Calculated properties

Ti2Co3NiSiGe3 (space group P1, triclinic) / HSE06 / computed energy band gap: 0.0 eV
CoPdSi4 (space group R-3m, rhombohedral) / PBEsol / DOS near EF (about ±0.2 eV): 0.180 states/eV per atom
C5H5ClIN (space group P21/m, monoclinic), -2.25% uniaxial deformation along [001], cell otherwise fixed / BLYP+D3(BJ) / computed energy band gap: 1.9 eV
LaYLu2O6 (space group P4/mmm, tetragonal) / SCAN (remark: doubtful: it includes the strain energy of another functional's geometry) / formation enthalpy: -3.3 eV/atom
FePd8Cu2 (space group C2/m, monoclinic) / HSE06 / net magnetization: 0.5 μ_B/atom
AgCuAl2S4 (space group I-42m, tetragonal), under biaxial strain of +1.5% in the (001) plane, other dimensions fixed / SevenNet-l3i5 (machine-learned potential) / strain energy: 4.384 meV per atom / average in-plane stress (tensile positive): 2.260 GPa
MgZnTiO4 (space group Cm) / PBEsol / energy at which optical absorption first reaches 10 per micrometre: 3.242 eV / reflectance R at λ = 589 nm: 16.32 % / index of refraction n for 589 nm light: 2.356 / Im(ñ) at 589 nm: 0.000 / index of refraction n for 193 nm light: 1.811 / Im(ñ) at 193 nm: 1.320
C9H14F6N2O4 (space group P21, monoclinic) / rVV10 (remark: doubtful) / electron band mass: 8.45 m0